NiPbF$_6$ in R-3, rhombohedral / RPA@r2SCAN / formation enthalpy -1.98 eV atom⁻¹
MgCu2Zn3Si2 in P3m1 / HSE06 (remark: doubtful: it includes the strain energy of another functional's geometry) / formation enthalpy 0.09 eV atom⁻¹
TaRh in Pm-3m, cubic / HSE06 (remark: doubtful: it includes the strain energy of another functional's geometry) / formation enthalpy -0.34 eV atom⁻¹
Ag$_6$CdIn in P4/mmm, tetragonal / OFR2 / formation enthalpy -0.05 eV atom⁻¹
AsSnPS6 in R3 / PBEsol / formation enthalpy -0.11 eV atom⁻¹
SnSe2 in P63/mmc / HSE06 (remark: doubtful: it includes the strain energy of another functional's geometry) / formation enthalpy -0.08 eV atom⁻¹; vs measured: SnSe2 (P-3m1): formation enthalpy = -125 kJ/mol (298 K)
MoPt$_3$ in R-3m, rhombohedral / RPA@r2SCAN / formation enthalpy -0.19 eV atom⁻¹
HfS5 in Cmcm / MACE-MPA-0+D3(BJ) (machine-learned potential) / formation enthalpy -0.80 eV atom⁻¹